DFT results

When BaZrSi2O7 in C2, #5 is calculated with MGGAC, the electron effective mass is 2.58 m_0. We ran HSE06 on SrLu2S2H4 in I4/mmm, #139 and found that its mass density is 6.377 g/cm³, its mean nearest-neighbour (NN) spacing is 2.443 angstrom, its lattice parameter along the a axis is 3.739 angstrom, its unit-cell parameter c is 18.84 angstrom and its mean distance between the lutetium site and the 4 closest atoms is 2.346 angstrom.